Computed values

With r2SCAN, we obtain for Pd3FeCu2 in P4/mmm, No. 123 a net magnetic moment of 0.7 μB per atom.